SrRu2P2 (space group No. 139), wavelength: 633, thickness: 10
functional: r2SCAN meta-GGA
chroma C*: 8
α_sol (flat surface): 55 %
daylight transmittance at a film thickness of 10 nm: 36 %
energy width of the hyperbolic regime: 0.00 eV
polarization-dependent reflectance difference (633 nm): 4 points

AuGa5 (space group No. 140), wavelength: 633, thickness: 10
functional: DFT (PBEsol)
chroma C*: 1
α_sol (flat surface): 20 %
daylight transmittance at a film thickness of 10 nm: 10 %
energy width of the hyperbolic regime: 0.00 eV
polarization-dependent reflectance difference (633 nm): 12 points
average C_abs/V of a small sphere in water (λ = 400–700 nm): 6.0 μm² per μm³

Y2TlGe2 (space group No. 127), wavelength: 390, thickness: 10
functional: r2SCAN meta-GGA
chroma C*: 4
α_sol (flat surface): 43 %
visible light transmittance of a 10 nm thick film: 22 %
energy width of the hyperbolic regime: 0.00 eV

TiRh2 (space group Pnma), wavelength: 633, thickness: 10
functional: r2SCAN meta-GGA
chroma C*: 3
α_sol (flat surface): 40 %
daylight transmittance at a film thickness of 10 nm: 14 %
energy width of the hyperbolic regime: 0.00 eV
polarization-dependent reflectance difference (633 nm): 3 points

BaCaCd (space group No. 107), wavelength: 532, thickness: 10
functional: DFT (PBEsol)
chroma C*: 6
α_sol (flat surface): 36 %
daylight transmittance at a film thickness of 10 nm: 45 %
energy width of the hyperbolic regime: 0.00 eV
polarization-dependent reflectance difference (532 nm): 4 points

YRuPO (space group No. 129), wavelength: 633, thickness: 10
functional: r2SCAN meta-GGA
chroma C*: 1
α_sol (flat surface): 62 %
visible light transmittance of a 10 nm thick film: 31 %
energy width of the hyperbolic regime: 0.46 eV

SrMg3Ga (space group No. 129), wavelength: 300, thickness: 10
functional: DFT (PBEsol)
chroma C*: 6
α_sol (flat surface): 29 %
visible light transmittance of a 10 nm thick film: 17 %
energy width of the hyperbolic regime: 0.00 eV

PdTlPb (space group No. 216), wavelength: 633, thickness: 10
functional: DFT (PBEsol)
chroma C*: 9
α_sol (flat surface): 23 %
visible light transmittance of a 10 nm thick film: 31 %
energy width of the hyperbolic regime: 0.00 eV

NbPt2 (space group Immm), wavelength: 633, thickness: 10
functional: r2SCAN meta-GGA
chroma C*: 2
α_sol (flat surface): 40 %
daylight transmittance at a film thickness of 10 nm: 18 %
energy width of the hyperbolic regime: 0.00 eV
polarization-dependent reflectance difference (633 nm): 5 points

SrHgTl2 (space group No. 123), wavelength: 532, thickness: 10
functional: DFT (PBEsol)
chroma C*: 9
α_sol (flat surface): 17 %
daylight transmittance at a film thickness of 10 nm: 41 %
energy width of the hyperbolic regime: 0.00 eV
polarization-dependent reflectance difference (532 nm): 1 points

ScMg6AlB4 (space group No. 187), wavelength: 532, thickness: 10
functional: DFT (PBEsol)
chroma C*: 4
α_sol (flat surface): 19 %
visible light transmittance of a 10 nm thick film: 26 %
energy width of the hyperbolic regime: 0.00 eV

LuTe3 (space group Cmcm), wavelength: 633, thickness: 10
functional: r2SCAN meta-GGA
chroma C*: 29
α_sol (flat surface): 41 %
daylight transmittance at a film thickness of 10 nm: 71 %
energy width of the hyperbolic regime: 2.01 eV
polarization-dependent reflectance difference (633 nm): 57 points

BaGaSn (space group No. 194), wavelength: 1064, thickness: 10
functional: DFT (PBEsol)
chroma C*: 7
α_sol (flat surface): 51 %
daylight transmittance at a film thickness of 10 nm: 34 %
energy width of the hyperbolic regime: 0.21 eV
polarization-dependent reflectance difference (1064 nm): 3 points

RhGaGe (space group No. 216), wavelength: 800, thickness: 10
functional: DFT (PBEsol)
chroma C*: 5
α_sol (flat surface): 33 %
daylight transmittance at a film thickness of 10 nm: 29 %
energy width of the hyperbolic regime: 0.00 eV
polarization-dependent reflectance difference (800 nm): 0 points

CuSb2 (space group Pa-3), wavelength: 633, thickness: 10
functional: DFT (PBEsol)
chroma C*: 2
α_sol (flat surface): 25 %
daylight transmittance at a film thickness of 10 nm: 13 %
energy width of the hyperbolic regime: 0.00 eV
polarization-dependent reflectance difference (633 nm): 0 points
average C_abs/V of a small sphere in water (λ = 400–700 nm): 8.3 μm² per μm³

V3AlC (space group No. 221), wavelength: 450, thickness: 10
functional: DFT (PBEsol)
chroma C*: 7
α_sol (flat surface): 45 %
daylight transmittance at a film thickness of 10 nm: 17 %
energy width of the hyperbolic regime: 0.00 eV
polarization-dependent reflectance difference (450 nm): 0 points